Simulation summary

[rev-vdW-DF2] Al(N(CH3)2)2(dmap) adsorbed on Al/Cu-terminated η2-CuAl(001) (axes b < c < a), dmap: 1-dimethylamino-2-propoxide: internal C-O bond length of the adsorbate = 1.45 Å, r_max(C–N), adsorbate-internal bonds = 1.50 Å, internal Al-N bond length of the adsorbate = 1.94 Å